At the DFT-LDA level, the (001) surface plane of rocksalt vanadium carbide [Fm$\bar{3}$m, #225] (8.2 Å thick layer) shows a calculated band gap of 0.0 eV. In experiments on bulk VC (NaCl type, Fm-3m), the band gap is 0 eV (a metal, no gap).
According to DFT-LDA, a sheet of InS [P-6m2] (1 layer) has a calculated band gap of 1.7 eV. Experiment gives bulk InS (orthorhombic, Pnnm) a band gap of 1.9 eV.
At the rev-vdW-DF2 level, Cd$_{5}$S$_{2}$Se$_{2}$Te [Imm2, #44] shows a calculated band gap of 0.2 eV.
According to HSE06@PBE, the (11$\bar{2}$0) surface plane of GeSSeSn [R3m, #160] (4.0 Å thick layer) has a calculated band gap of 1.6 eV.